First-principles data

r²SCAN+rVV10 run on RuIr2NiAl4 (space group P4mm) finished: formation energy = -0.89 eV per atom
DFT (PBEsol) run on K2WCl4Br2 (space group I4/m), Nb atom occupying a W lattice site (NbW), 1/4 substitution (remark: doubtful: the cells may be in different spin or electronic states, so their differences needn't come from the stated change) finished: density of states within about 0.4 eV of the Fermi level = 0.774 states/eV per atom
MACE-MPA-0 (machine-learned potential) run on BaSrPtO3 (space group C2/m) finished: bulk modulus = 90 GPa
DFT (PBEsol) run on PdSnS (space group Pca21), (010)-oriented surface, 18.3 Å thick film finished: calculated band gap = 0.00 eV
DFT (PBEsol) run on PdSe2 (space group Pa-3), O substituting for Se, 1 in 16 finished: substitution energy = 0.16 eV
HISS run on ZrVRh6 (space group P4/mmm), W substituting for V, 1 in 4 finished: density of states within about 0.4 eV of the Fermi level = 0.398 states/eV per atom
r2SCAN meta-GGA run on dicobalt boride (space group I4/mcm), Sn atom occupying a Co lattice site (SnCo), 1/16 substitution finished: density of states within about 0.4 eV of the Fermi level = 0.611 states/eV per atom, spin polarisation near the Fermi level = -56.41 %, net spin moment of the cell = 17.4 μB, largest spin moment on one atom = 1.589 μB
r²SCAN+SOC run on SrRh2 (space group P63/mmc), (10-10) surface, 14.0 Å film finished: calculated band gap = 0.00 eV; vs lab value: bulk SrRh2 (C15, Fd-3m): band gap = 0 eV (a metal, no gap)
HSE06 hybrid DFT run on Ta3V2Mo3 (space group Immm), (010)-oriented surface, 11.2 Å thick film (remark: doubtful: it includes the strain energy of another functional's geometry) finished: surface energy = 2.95 J/m²
r2SCAN meta-GGA run on In3Ga2As2Sb3 (space group C2) finished: mean distance from As to its nearest neighbour = 2.469 Å
MVS run on 2H delafossite cuprous aluminate, Co atom occupying an Al lattice site (CoAl), 1/8 substitution finished: calculated widest gap near the Fermi level = 1.385 eV, calculated gap between filled and empty levels = 1.385 eV
rVV10 run on 2H-WTe2 (space group P63/mmc), Ni substituting for W, 1 in 8 (remark: doubtful: the moment doesn't fit the electron count, so bands are partly filled on this k-mesh) finished: net spin moment of the cell = 0.955 μB, largest spin moment on one atom = 0.303 μB
MS-PBEl run on Zn4Al3 (space group P63/m), neutral Zn vacancy (VZn) (next to 3 Al and 9 Zn), cell size N_atoms = 28 finished: density of states within about 0.4 eV of the Fermi level = 0.344 states/eV per atom
r2SCAN meta-GGA run on Mg2LaCd3 (space group Amm2) finished: density = 5.875 g/cm³, mean distance to the nearest neighbour = 3.043 Å, lattice constant a = 4.921 Å, lattice constant b = 4.856 Å, lattice constant c = 12.41 Å, mean distance from La to its 14 nearest neighbours = 3.444 Å
HSE06 hybrid DFT run on FeRhCoGa (space group F-43m), (110)-oriented surface, 8.2 Å thick film finished: magnetic moment = 1.31 μB per atom
DFT (PBEsol) run on MgCu2SiS4 (space group I-42m), (100)-oriented surface, 8.1 Å thick film finished: electron affinity = 4.66 eV
HSE12 run on K2TlVSe4 (space group I-42m), (100)-oriented surface, 7.8 Å thick film finished: calculated band gap = 2.73 eV
MS-PBEl run on Zr2PtPd5 (space group Pbam) finished: density of states within about 0.4 eV of the Fermi level = 0.539 states/eV per atom
r2SCAN meta-GGA run on RhNiSi2 (space group P4mm) finished: density of states within about 0.4 eV of the Fermi level = 0.364 states/eV per atom
HSE06 hybrid DFT run on Zn3Mo2O9 (space group P21/m), Bi atom occupying a Zn lattice site (BiZn) (site 2 of 3), 1/6 substitution finished: calculated widest gap near the Fermi level = 2.743 eV, calculated gap between filled and empty levels = 1.259 eV, net spin moment of the cell = 1 μB
r2SCAN meta-GGA run on GeS2 (space group P42/nmc), Sn substituting for S, 1 in 16 (remark: doubtful: it includes the strain energy of another functional's geometry) finished: substitution energy = 1.22 eV
optB86b-vdW run on HfSn2GeO8 (space group Cmmm), (010)-oriented surface, 10.0 Å thick film (remark: doubtful: it includes the strain energy of another functional's geometry) finished: surface energy = 1.45 J/m²
MACE-MPA-0 (machine-learned potential) run on Ta4CrW3N4 (space group I4mm) finished: shear modulus (Hill average) = 107.5 GPa, Young's modulus (Hill average) = 289.3 GPa, highest zone-centre vibration of the computed cell = 426.7 cm⁻¹, energy of mixing from TaCrN and TaWN in the P4/nmm structure = -5.798 meV/atom, Poisson's ratio (Hill average) = 0.345, longitudinal speed of sound in a polycrystal = 5.355 km/s
r²SCAN-L run on KIrS2 (space group R3m), (11-20) surface, 9.2 Å film (remark: doubtful: it includes the strain energy of another functional's geometry) finished: surface energy = 0.90 J/m²
SevenNet-l3i5 (machine-learned potential) run on RuPt (space group P-6m2) finished: volume = 14.9 Å³ per atom
WC run on Zr4AlN2 (space group Cmcm) (remark: doubtful: it includes the strain energy of another functional's geometry) finished: formation energy = -1.43 eV per atom
r²SCANh run on Ba3W2O9 (space group R-3c) finished: calculated widest gap near the Fermi level = 4.825 eV, calculated gap between filled and empty levels = 4.825 eV
MACE-MPA-0 (machine-learned potential) run on Al2Ga2Se3S2 (space group Cm) finished: bulk modulus = 44 GPa
r²SCAN+SOC run on Ir2Cu3Al3 (space group P3m1), neutral Cu vacancy (VCu) (next to 4 Al, 3 Cu and 4 Ir), cell size N_atoms = 32 finished: density of states within about 0.4 eV of the Fermi level = 0.364 states/eV per atom
HSE06 hybrid DFT run on Cs5HBr4 (space group Fmmm), Se atom occupying a Br lattice site (SeBr) (site 2 of 2), 1/12 substitution (remark: doubtful) finished: net spin moment of the cell = 1 μB
HISS run on Nb5W2 (space group I4/mmm), (100)-oriented surface, 4.8 Å thick film finished: calculated band gap = 0.00 eV
r2SCAN meta-GGA run on CsRbV2N4 (space group F-43m) finished: volume = 17.8 Å³ per atom